Computed values

[r²SCAN] a-InGaZnO4 (cooling rate 3 K/ps), O atom (bonded to 2 Ga and 1 Zn; to 1 In, 2 Ga and 1 Zn without the defect; 2.56 Å from the defect) at an O vacancy (charge +2; the missing O was bonded to 1 Ga and 2 Zn; nearest metals Ga at 2.0 Å, Zn at 2.1 Å, Zn at 2.7 Å, Ga at 3.1 Å and Ga at 3.1 Å) (remark: not checked against measurements; a learned potential made the glass; the structure isn't a minimum in HSE06; includes a lasting rearrangement of the glass; without the cell's charged background, about 0.2 eV higher per unit of positive charge; with the core hole its sign may differ): initial-state chemical shift of the O 1s binding energy from its mean in the defect-free film = -0.08 eV, O 1s binding energy shift without final-state effects, relative to the same atom in the absence of the defect = -0.09 eV